Simulation summary

* Mg5Al2Sn (I4/mcm): DFT (r2SCAN) (remark: metallic, and in good metals electrons carry most of the heat) bulk over shear modulus 4.65, longitudinal sound speed 4.57 km/s, transverse sound speed 1.87 km/s, mean sound speed 2.11 km/s, Debye temperature 225 K, minimum lattice thermal conductivity 0.59 W/(m K)
* GeTe2O6 (C2/c): DFT (r2SCAN) bulk over shear modulus 1.30, longitudinal sound speed 2.70 km/s, transverse sound speed 1.66 km/s, mean sound speed 1.83 km/s, Debye temperature 198 K, minimum lattice thermal conductivity 0.44 W/(m K)
* Li2SrTa2O7 (Cmcm): DFT (r2SCAN) bulk over shear modulus 1.42, longitudinal sound speed 6.06 km/s, transverse sound speed 3.65 km/s, mean sound speed 4.03 km/s, Debye temperature 528 K, minimum lattice thermal conductivity 1.4 W/(m K)
* Sc2RuInC (P4/mmm): DFT (r2SCAN) (remark: metallic, and in good metals electrons carry most of the heat) bulk over shear modulus 1.80, longitudinal sound speed 6.10 km/s, transverse sound speed 3.45 km/s, mean sound speed 3.83 km/s, Debye temperature 447 K, minimum lattice thermal conductivity 1.1 W/(m K)
* LaRuSn3 (Pm-3n): DFT (r2SCAN) (remark: metallic, and in good metals electrons carry most of the heat) bulk over shear modulus 2.56, longitudinal sound speed 4.16 km/s, transverse sound speed 2.11 km/s, mean sound speed 2.36 km/s, Debye temperature 245 K, minimum lattice thermal conductivity 0.56 W/(m K)
* Mg2MoB6 (P6/mmm): DFT (r2SCAN) (remark: metallic, and in good metals electrons carry most of the heat) bulk over shear modulus 1.07, longitudinal sound speed 10.2 km/s, transverse sound speed 6.60 km/s, mean sound speed 7.25 km/s, Debye temperature 1036 K, minimum lattice thermal conductivity 3.0 W/(m K)
* InTa3O9 (P21/m): DFT (r2SCAN) bulk over shear modulus 2.09, longitudinal sound speed 4.95 km/s, transverse sound speed 2.68 km/s, mean sound speed 2.99 km/s, Debye temperature 388 K, minimum lattice thermal conductivity 1.1 W/(m K)
* UCo2P2 (P4/nmm): DFT (r2SCAN) (remark: metallic, and in good metals electrons carry most of the heat) bulk over shear modulus 1.88, longitudinal sound speed 5.54 km/s, transverse sound speed 3.09 km/s, mean sound speed 3.44 km/s, Debye temperature 426 K, minimum lattice thermal conductivity 1.1 W/(m K)
* BaCu2Ga3 (Cmcm): DFT (r2SCAN) (remark: metallic, and in good metals electrons carry most of the heat) bulk over shear modulus 1.56, longitudinal sound speed 4.45 km/s, transverse sound speed 2.62 km/s, mean sound speed 2.90 km/s, Debye temperature 326 K, minimum lattice thermal conductivity 0.77 W/(m K)
* FeU2Se5 (C2/c): DFT (r2SCAN) bulk over shear modulus 2.21, longitudinal sound speed 3.77 km/s, transverse sound speed 2.00 km/s, mean sound speed 2.24 km/s, Debye temperature 233 K, minimum lattice thermal conductivity 0.53 W/(m K)
* HfZr6In (P4/mmm): DFT (r2SCAN) (remark: metallic, and in good metals electrons carry most of the heat) bulk over shear modulus 2.28, longitudinal sound speed 4.47 km/s, transverse sound speed 2.35 km/s, mean sound speed 2.63 km/s, Debye temperature 276 K, minimum lattice thermal conductivity 0.63 W/(m K)
* Mo8Ru (I4/mmm): DFT (r2SCAN) (remark: metallic, and in good metals electrons carry most of the heat) bulk over shear modulus 2.37, longitudinal sound speed 6.45 km/s, transverse sound speed 3.35 km/s, mean sound speed 3.75 km/s, Debye temperature 448 K, minimum lattice thermal conductivity 1.2 W/(m K)
* C12H14N4NiO6 (P-1): r2SCAN+rVV10 bulk over shear modulus 1.95, longitudinal sound speed 4.15 km/s, transverse sound speed 2.29 km/s, mean sound speed 2.55 km/s, Debye temperature 364 K, minimum lattice thermal conductivity 1.1 W/(m K)
* Y2NiIr4Ge3 (P-4m2): DFT (r2SCAN) (remark: metallic, and in good metals electrons carry most of the heat) bulk over shear modulus 3.37, longitudinal sound speed 4.61 km/s, transverse sound speed 2.13 km/s, mean sound speed 2.40 km/s, Debye temperature 276 K, minimum lattice thermal conductivity 0.74 W/(m K)
* SrZrSi2O7 (P21/c): DFT (r2SCAN) bulk over shear modulus 1.99, longitudinal sound speed 6.78 km/s, transverse sound speed 3.72 km/s, mean sound speed 4.14 km/s, Debye temperature 519 K, minimum lattice thermal conductivity 1.4 W/(m K)
* Y2Mn3RuSi4 (P-4m2): DFT (r2SCAN) (remark: metallic, and in good metals electrons carry most of the heat) bulk over shear modulus 1.44, longitudinal sound speed 6.34 km/s, transverse sound speed 3.81 km/s, mean sound speed 4.22 km/s, Debye temperature 492 K, minimum lattice thermal conductivity 1.2 W/(m K)
* K3OI (Pm-3m): r2SCAN+rVV10 bulk over shear modulus 1.49, longitudinal sound speed 3.87 km/s, transverse sound speed 2.30 km/s, mean sound speed 2.55 km/s, Debye temperature 247 K, minimum lattice thermal conductivity 0.50 W/(m K)
* CaMnCoC2 (I-4m2): DFT (r2SCAN) (remark: metallic, and in good metals electrons carry most of the heat) bulk over shear modulus 1.89, longitudinal sound speed 6.42 km/s, transverse sound speed 3.58 km/s, mean sound speed 3.98 km/s, Debye temperature 519 K, minimum lattice thermal conductivity 1.4 W/(m K)
* Sr2La2CuTi3O12 (P4/mmm): DFT (r2SCAN) bulk over shear modulus 1.96, longitudinal sound speed 6.36 km/s, transverse sound speed 3.50 km/s, mean sound speed 3.90 km/s, Debye temperature 499 K, minimum lattice thermal conductivity 1.4 W/(m K)
* Ba2CaAg3Bi4 (P-4m2): r2SCAN+rVV10 (remark: metallic, and in good metals electrons carry most of the heat) bulk over shear modulus 2.25, longitudinal sound speed 3.04 km/s, transverse sound speed 1.61 km/s, mean sound speed 1.79 km/s, Debye temperature 171 K, minimum lattice thermal conductivity 0.36 W/(m K)
* Bi4MgO8 (P-1): DFT (r2SCAN) bulk over shear modulus 2.04, longitudinal sound speed 4.18 km/s, transverse sound speed 2.28 km/s, mean sound speed 2.54 km/s, Debye temperature 305 K, minimum lattice thermal conductivity 0.79 W/(m K)
* Y5InSn2 (I4/mcm): DFT (r2SCAN) (remark: metallic, and in good metals electrons carry most of the heat) bulk over shear modulus 1.51, longitudinal sound speed 4.35 km/s, transverse sound speed 2.58 km/s, mean sound speed 2.86 km/s, Debye temperature 277 K, minimum lattice thermal conductivity 0.56 W/(m K)
* La4AgGeN (Cmcm): DFT (r2SCAN) (remark: metallic, and in good metals electrons carry most of the heat) bulk over shear modulus 2.50, longitudinal sound speed 3.90 km/s, transverse sound speed 1.99 km/s, mean sound speed 2.23 km/s, Debye temperature 219 K, minimum lattice thermal conductivity 0.48 W/(m K)
* Y2Ir3Al (R-3m): DFT (r2SCAN) (remark: metallic, and in good metals electrons carry most of the heat) bulk over shear modulus 2.49, longitudinal sound speed 4.66 km/s, transverse sound speed 2.39 km/s, mean sound speed 2.67 km/s, Debye temperature 305 K, minimum lattice thermal conductivity 0.77 W/(m K)